r²SCAN+U+rVV10 run on Cs2CoCl4 (caesium tetrachlorocobaltate) (Pnma) finished: hydrostatic pressure coefficient of the energy gap = -50.8 meV/GPa, calculated band gap volume deformation potential = 0.82 eV, calculated direct band gap deformation potential ∂Eg,dir/∂ln V = 1.01 eV, d ln M/d ln V = 0.01, bulk modulus B = 16.2 GPa; vs experimental value: bulk modulus = 17 GPa
r²SCAN shifted to the HSE06 gap run on NiCr2Se4 (C2/m) finished: refractive index in the long-wavelength limit = 3.96, high-frequency relative permittivity = 15.7, optical constant n at 589 nm = 3.49, birefringence Δn at long wavelengths = 0.382, double refraction for 589 nm light = 1.114, E_onset (direct absorption, α = 1/μm) = 1.04 eV
DFT-r2SCAN run on ScNbRh6 (Fm-3m) finished: reflectivity at 450 nm = 62 %, reflectivity at 550 nm = 66 %, reflectivity at 633 nm = 67 %, reflectivity at 650 nm = 67 %
DFT-r2SCAN run on YRh2Ir3 (P6/mmm) finished: ρλ along the worst axis = 8.87 ×10⁻¹⁶ Ω m²
DFT-r2SCAN run on Ni2CuZn8 (C2/m) finished: atomic volume = 12.8 Å³/atom
r²SCAN+U shifted to the HSE06 gap run on KMnPO3F3 (P2_1/c) finished: E_onset (direct absorption, α = 1/μm) = 3.40 eV, calculated blueshift of the absorption onset from the bandgap = 0.07 eV, E_onset (direct absorption, α = 10/μm) = 3.90 eV, coefficient of direct absorption for 589 nm light = 0.00 per μm, ideal solar cell efficiency for a 0.5 μm thick absorber with direct absorption only = 1.6 %
DFT-r2SCAN run on NpFeRh2 (P4/mmm) finished: DOS at EF = 1.09 per eV per atom
r²SCAN+rVV10 run on SrGa2Te4 (I422) finished: Ga–Te nearest-neighbor distance = 2.64 angstrom, Sr–Te nearest-neighbor distance = 3.48 angstrom
DFT-HSE06 run on SrSb2S4 (P2_1/c) finished: calculated lowest direct bandgap = 2.19 eV, bandgap calculated with spin–orbit coupling (SOC) = 2.05 eV, calculated minimum direct band gap with spin-orbit coupling = 2.15 eV
DFT-r2SCAN run on W2Ni5Ir2 (P-1) finished: ε2 at 3 eV excluding the intraband (Drude) term = 26, ε2 at 5 eV excluding the intraband (Drude) term = 9.2
DFT-r2SCAN run on low quartz (silicon(IV) oxide) finished: average QTAIM atomic volume of Si = 2.7 Å3, average QTAIM atomic volume of O = 17.6 Å3
DFT-r2SCAN run on Nb7Au (P4/mmm) finished: color coordinate L* = 84, redness (a*) = -1, CIELAB b* (+ yellow, − blue) = 7, C*ab = 8
DFT-HSE06 run on CeAmPo6 (Amm2) finished: calculated E_gap = 0.00 eV
DFT-r2SCAN run on Mg2NbNi9 (P4/mmm) finished: Mg–Ni nearest-neighbor distance = 2.54 angstrom, Nb–Ni nearest-neighbor distance = 2.54 angstrom, nearest-neighbour Ni–Ni distance = 2.54 angstrom
r²SCAN+rVV10 run on CsUV3O11 (P2_1/c) finished: energy separation ΔE to the next valence band = 0.00 eV
DFT-r2SCAN run on Mn3Fe (Cmcm) finished: ΔHf = 0.08 eV per atom